According to r2SCAN ΔSCF on r2SCAN+rVV10 geometries, a surface O atom (bonded to 3 Zn, and to In of the adsorbate; 0.1 Å below the adsorbate-free surface's top heavy atom) beside the adsorbed product of the step O-H* + InEt3 → O-InEt2* + C2H6 on hydroxylated wurtzite ZnO(0001), with 5.6 bridging OH per nm² (coverage 0.92 per nm²) (remark: its lab check passed, but had no case like this; the slab has an unscreened polarization field; the product may have lower forms) has an O 1s final-state shift vs. the substrate line of -0.14 eV.